Calculated properties

Compound, Symmetry, System, Theory, Remark, Result
"GaN(10-10), with one NH2 on each top Ga and one H on each top N", -, "band of the twist of NH2 bonded to Ga and Hf (mixed with the rock of NH2 bonded to Ga; one mode per cell) at the reacting site after the step N-H* + HfCl4 → N-HfCl3* + HCl, 1.0 nm² cell", rev-vdW-DF2, not checked against measurements; the product may have lower forms, "infrared intensity I_⊥ (per cell, field perpendicular to the surface plane) 5.6 km/mol"
"hydroxylated (-111) surface of monoclinic HfO2 (2.3 terminal OH/nm², 2.3 bridging OH/nm², 2.3 H2O/nm²)", -, "reacted Hf(NEtMe)4 (turned into C12H33HfN4 (with H from the slab, on Hf and O)), coverage = 0.76/nm2", r2SCAN on r2SCAN+rVV10 geometries, other products may be lower, vacuum level with the adsorbate relative to that of the adsorbate-free surface -0.53 eV
Ti substituting for Al at the coincidence interface of Al3Sc(111) with two sheets of graphene, -, "one solute atom per 0.87 nm², matched at 3:16 surface cells, rotated by 30°, graphene strained by 1.8% and 1.8%", r2SCAN+rVV10, "not checked against measurements; an idealized interface, with no sites tried inside the graphene", "segregation energy at the most stable site, relative to a substitutional site in bulk Al3Sc (negative = favorable segregation) 0.02 eV"
gas-phase ion-pair formation e⁻ + AsH(NEtMe)2 → AsH(NEtMe)⁻ + NEtMe⁺ (rearranged) + e⁻, -, -, ωB97M-V//ωB97X-D3(BJ), not checked against measurements, thermodynamic threshold (T = 0 K) 6.51 eV
gaseous Cr(OH)2, -, name: dihydroxochromium, binary-encounter-Bethe (BEB) theory on G0W0 levels//ωB97X-D3(BJ), not checked against measurements, electron-impact TICS at 10 eV 0.0767 Å²; electron-impact TICS at 12 eV 0.382 Å²; electron-impact TICS at 15 eV 1.39 Å²; electron-impact TICS at 20 eV 3.06 Å²; electron-impact TICS at 30 eV 5.35 Å²; electron-impact TICS at 50 eV 7.49 Å²
(0001) surface of ruthenium with every fcc hollow occupied by one hydrogen atom, -, "O atom (bonded to C and Si; one of 3 alike) of intact adsorbed (3-aminopropyl)triethoxysilane, coverage = 0.63/nm2", r2SCAN on r2SCAN+rVV10 geometries, "at best metastable, as a reacted form is lower; the hole is probably overscreened in this small cell", "Bader charge on O in the core-hole state, including the charge of the hole -0.79 e; adsorbate's uptake of Bader electrons in response to core ionisation (overstates the charge transfer) 0.29"
interstitial In in amorphous La2Si2O7, -, "q = +3, midgap Fermi level, mean over the most stable site in each supercell", r2SCAN+rVV10 on r2SCAN geometries, not checked against measurements; a learned potential made the glass, solution energy referenced to bulk In 0.73 eV; incorporation energy relative to an isolated In atom -1.91 eV
Ir(C2H4)2Cp adsorbed on Ir(211) precovered with 1.6 (Cp) per nm², -, 1.82 nm² cell, RPBE//rev-vdW-DF2, the same calculation in rev-vdW-DF2 missed its lab check on clean surfaces, formation energy (against Ir(C2H4)2Cp(g)) 0.70 eV; change in E_ads with respect to the pristine surface (positive = less strongly bound) 3.04 eV
"H2O2 adsorbed on W(110), with half a layer of O in threefold hollows (2×1)", -, "coverage 0.88 per nm², reacted: split into 2 × OH (on W), 1 O-O bond opened", rev-vdW-DF2, not checked against measurements; other products may be lower, "adsorption energy with surface reaction, referenced to the gas-phase molecule (exothermic negative) -5.66 eV"
C-for-O substitution with extra H near the interface of a-SiO2 capping a-InGaZnO4 (model 2), -, 1.7 Å from interface 1 on the amorphous SiO2 side, r2SCAN meta-GGA, one site in one model; includes a wider rearrangement of the stack; an unsure charge correction; not checked against measurements, "reaction energy for defect passivation using H2 molecules as source or sink of atoms, Fermi level at the middle of the amorphous InGaZnO4 band gap (exothermic negative) -0.78 eV"
amorphous phase of In-Ga-Zn-O with 2:1:2 cation stoichiometry, -, "In atom (bonded to 6 O; 2.62 Å from the defect) at interstitial H (charge -1; as H on metal; nearest metals Zn at 1.6 Å, In at 2.1 Å, In at 2.6 Å, In at 3.0 Å and In at 3.4 Å)", r2SCAN meta-GGA, "such values missed their lab check, which had only other elements; a learned potential made the glass; usually not the lowest form at this charge", ¹¹⁵In quadrupole coupling C_Q (eQV_zz/h) 235 MHz; EFG asymmetry parameter η 0.27
"BP:Si (F-43m, [Si] = 1.3×10²¹ cm⁻³, 3.12% of the B sublattice)", -, "neutral dopants in a periodic supercell, undoped r2SCAN lattice parameters, without SOC", r2SCAN meta-GGA, not checked against measurements, Fermi energy E_F above the conduction-band minimum (CBM) 0.299 eV
O vacancy with 2 F atoms added near the interface between orthorhombic Hf0.5Zr0.5O2(100) and amorphous Al2O3, -, 0.7 Å from interface 1 on the amorphous Al2O3 side, HSE06 hybrid DFT, one site in one model; involves a charge at which the stack's own anions bond to each other; this method missed its lab check, defect charge transition energy (+2/0) above the valence band edge of orthorhombic Hf0.5Zr0.5O2 1.47 eV
single Ni atom adsorbed on Cu(100) at a biaxial strain of −1.5%, -, -, r2SCAN+rVV10, not checked against measurements, adatom migration barrier for hopping in the most favorable direction 0.627 eV; adatom–substrate atom exchange barrier 0.991 eV
amorphous La2O3, -, "reaction La-O + H2 → La-H + H-O of one molecule with one La-O bond, at one 2.31 Å bond picked as typical, with the attacked La bonded to 5 O, and the leaving O to 4 La at angles of 98°, 103° and 124° to the bond", rev-vdW-DF2 on r2SCAN+rVV10 geometries, the same calculation in r2SCAN+rVV10 missed its lab check on reaction energies; a learned potential made the glass; other bonds change too; the search is unsure in glasses with a metal; the attacked bond doesn't fully break, "energy of reaction from the separated gas molecule and glass, negative when energetically favored 0.54 eV"
MgZnSe2, P-4m2, "interstitial W, an ordered alloy", r2SCAN+rVV10, the spin is unsure; a lower state may be missing, "W site-projected magnetic moment inside the PAW augmentation sphere, defect charge +2 1.65 μ_B; W site-projected magnetic moment inside the PAW augmentation sphere, defect charge +1 0.88 μ_B; W site-projected magnetic moment inside the PAW augmentation sphere, defect charge -1 0.87 μ_B"